Computed values

hydroxylated α-cristobalite SiO2(101) (single silanols, 4.9 OH/nm²), band of the O-H stretch of OH bonded to Hf (the 3rd highest in wavenumber of 3 such; one mode per cell) at the reacting site before the step Hf-O-H* + TiCl4 → Hf-O-TiCl3* + HCl (earlier: HfCl4 binds at O-H and loses Cl as HCl, then H2O replaces the grafted group's Cl with OH, releasing HCl (three times)), 1.6 nm² cell by rev-vdW-DF2 -> mean internuclear distance r of the bonds taking part in the stretch 0.973 Å